Computed values

Interstitial arsenic in ZB indium monophosphide (growth conditions most conducive to defect formation) was studied in r²SCAN+rVV10 with HSE06 band edges (remark: further charges may be stable), where its formation energy for E_F in the middle of the band gap equals 3.02 eV. Interstitial lithium in α-aluminium trifluoride (growth conditions most conducive to defect formation) was studied in r²SCAN with HSE06 band edges (remark: further charges may be stable), where its formation energy for E_F in the middle of the band gap equals -1.13 eV. Within r²SCAN with HSE06 band edges, beryllium-site aluminum in chalcopyrite BeSiAs2 (growth conditions most conducive to defect formation) is found to have a formation energy for E_F in the middle of the band gap of 0.56 eV. Oxygen-site nitrogen in β-trilithium tantalate (Wyckoff position 8f (0.17, 0.38, 0.86), at the chemical potential limit most favorable to the defect) was studied in r²SCAN with HSE06 band edges, where its formation energy for E_F in the middle of the band gap equals 1.31 eV.